Computed values

crystal & space group & system & expt. & method & remark & formation energy [eV/atom] \\
\hline
monoclinic ZnSnAl4O8 & C2/m, #12 & - & - & DFT (PBEsol) & - & -2.31 \\
trigonal RhCo2Ag & P3m1, #156 & - & - & DFT-LDA & doubtful: it includes the strain energy of another functional's geometry & 0.27 \\
orthorhombic SnTe5 & Cmcm, #63 & - & - & PBE+D3(BJ) & - & 0.05 \\
cubic PbHfO3 & Pm-3m & started as Pmmm & - & PBE+rVV10L & - & -2.63 \\
rhombohedral InAlO3 & R-3c, #167 & - & - & PBE+D3 & doubtful: it includes the strain energy of another functional's geometry & -2.23 \\
KYTi2O6 & Amm2 & - & - & DFT (PBE) & - & -3.01 \\
NaCl-type InSe & - & - & InSe (phase not stated): formation enthalpy = -28 kcal/mol, or -0.607 eV/atom (298 K) & PBE+D3 & - & -0.47 \\
rhombohedral LiAu & R-3m, #166 & - & - & SCAN & doubtful: it includes the strain energy of another functional's geometry & -0.46 \\
cubic Li5PO & F-43m, #216 & - & - & MACE-MPA-0 (machine-learned potential) & - & -0.72 \\
trigonal MgHgTe2 & P3m1, #156 & - & - & WC & - & -0.48 \\
monoclinic Al5In3P2Bi2Sb4 & Cm, #8 & - & - & PET-OMat-S (machine-learned potential) & - & -0.09 \\
WMoS4 & Pm & - & - & r2SCAN meta-GGA & doubtful: it includes the strain energy of another functional's geometry & -0.76 \\